Calculated properties

1. ordered In0.5Ga0.375Al0.125P (space group P-4m2, no. 115): DFT-LDA (remark: doubtful: it includes the strain energy of another functional's geometry) formation energy per atom -0.31 eV/atom
2. In5GaAs2Bi4 (space group C2): DFT-LDA formation energy per atom -0.04 eV/atom
3. Nb5Mo3 (space group P4/mmm, no. 123): PET-OMat-S (machine-learned potential) formation energy per atom -0.08 eV/atom
4. SrLaCu2As2 (space group P-3m1, no. 164): hybrid DFT (HSE06) (remark: doubtful: it includes the strain energy of another functional's geometry) formation energy per atom -1.01 eV/atom
5. Mg4PtCuGe2 (space group P-6m2): PET-OMat-S (machine-learned potential) formation energy per atom -0.30 eV/atom
6. NbTi2Ru (space group P4/mmm, no. 123): DFT (PBEsol) formation energy per atom -0.36 eV/atom
7. PbSi3Ge4 (space group Pm): PET-OMat-S (machine-learned potential) formation energy per atom 0.14 eV/atom
8. HfPdIn (space group Cmcm): AM05 (remark: doubtful: it includes the strain energy of another functional's geometry) formation energy per atom -0.51 eV/atom
9. PbSn4Se5 (space group R-3m): LAK (remark: doubtful: it includes the strain energy of another functional's geometry) formation energy per atom -0.35 eV/atom
10. InBNAs (space group R3m): OFR2 formation energy per atom -0.21 eV/atom
11. YPt2Ag (space group I4/mmm): DFT (PBEsol) formation energy per atom -0.75 eV/atom
12. Sb2GeTe4 (space group C2/m): DFT (PBEsol) formation energy per atom -0.06 eV/atom; vs experimental value: Sb2GeTe4 (layered tetradymite-like, R-3m): formation enthalpy = -79.14 kJ/mol (298 K, silver-saturated, extrapolated from 455-505 K, EMF of galvanic cells)
13. IrRhCdIn (space group F-43m, no. 216): DFT (r2SCAN) formation energy per atom -0.19 eV/atom
14. ordered Mg2NCl0.5I0.5 (space group R-3m, no. 166): PET-OMat-S (machine-learned potential) formation energy per atom -0.96 eV/atom
15. IrRhIn2 (space group P4/mmm, no. 123): vdW-DF3-opt1 formation energy per atom -0.25 eV/atom
16. Ti2Si3C5 (space group P3m1, no. 156): hybrid DFT (HSE06) formation energy per atom -0.20 eV/atom